DFT results

Crystal; Space group; Method; Result
Ba2Mn(AsO4)2; P21/c; HSE06; maximum absolute site-projected moment within Mn spheres 4.22 μB
MnS3O9; Cc; r²SCAN+U; "Bader volume averaged over Mn sites 11.0 Å³; Bader volume averaged over S sites 7.5 Å³; Bader volume averaged over O sites 16.9 Å³"
PaMg2Rb3Se6; C2/m; r²SCAN+rVV10; "V_zz(Mg) 0.106 ×10²¹ V/m²; (V_xx − V_yy)/V_zz at the Mg site 0.49; magnitude of C_Q(Mg) 0.508 MHz; position of the highest-frequency peak in the magnesium NQR spectrum 0.146 MHz; V_zz(Pa) 9.70 ×10²¹ V/m²; (V_xx − V_yy)/V_zz at the Pa site 0.04"
Fr2PtH2; I4/mmm; r²SCAN+SOC; "spin splitting of the valence band 0.00 meV; valence-band spin-splitting constant 0.00 eV Å; conduction-band spin splitting 0.00 meV; conduction-band spin-splitting coefficient α 0.00 eV Å"
Zr3Co8Al; R3m; r²SCAN; "PDOS(E_F) of zirconium 4d orbitals per eV per atom of Zr 0.54; PDOS(E_F) of cobalt 3d orbitals per eV per atom of Co 1.00; PDOS(E_F) of aluminum 3p orbitals per eV per atom of Al 0.37"
BaSnP2; I-42d; r²SCAN+rVV10; energy spacing of the two uppermost valence bands 1.19 eV
YTOS; I4/mmm; r²SCAN; "⟨q_Bader⟩(Y) 2.13 e; ⟨q_Bader⟩(Ti) 2.33 e; ⟨q_Bader⟩(O) -1.25 e; ⟨q_Bader⟩(S) -1.33 e"
Rh6SrSiAs3; P-6m2; r²SCAN; "imaginary part of the interband dielectric function at 3 eV 15; imaginary part of the interband dielectric function at 5 eV 7.6"